1. otherwise Cl-covered Si(001)-2×1, reaction SbH3(g) → SbH2* + H* (dissociative adsorption) at the two atoms of one dimer (bare Si and bare Si), 2.36 nm² cell: HSE06-D3(BJ)//r²SCAN+rVV10 (remark: not checked against measurements) adsorption energy before reaction (negative if bound) -1.38 eV, reaction energy (from the separated reactants to the product) -2.98 eV